Simulation summary

We ran DFT-PBEsol on a (10-10) film of TaMoFe4 (about 8 Å thick, with Co for the outermost Fe) and found that its electronic density of states near the Fermi level (within about 0.2 eV) is 1.424 states/eV per atom, its spin polarization P close to the Fermi level is -10.87 % and its largest on-site spin moment is 1.637 Bohr magnetons.
We ran hybrid DFT (HSE06) on substitutional cadmium on the silver site in Ba<sub>2</sub>Ag (P-3m1) (1 in every 9 substituted) and found that its electronic density of states near the Fermi level (within about 0.4 eV) is 0.940 states/eV per atom.
When FeCo<sub>2</sub> (R3m) is calculated with hybrid DFT (HSE06), the electronic density of states near the Fermi level (within about 0.4 eV) is 0.320 states/eV per atom, the spin polarization P close to the Fermi level is -39.94 % and the largest on-site spin moment is 3.257 Bohr magnetons.
When a (11-20)-oriented surface of Pt<sub>2</sub>Cu<sub>3</sub>Al<sub>2</sub> (R3m) (slab thickness = 5.5 Å) is calculated with hybrid DFT (HSE06) (remark: doubtful: it includes the strain energy of another functional's geometry), the specific surface energy is 1.46 J/m².